DFT results

At the r2SCAN+rVV10 level, a substitutional Cu impurity at the Al site (CuAl) in Al4Sb3As in P-43m, #215 (alloy with an ordered atomic arrangement) (remark: this charge state isn't settled) shows a Bader charge of the Cu atom (defect charge 0) of 0.11 e.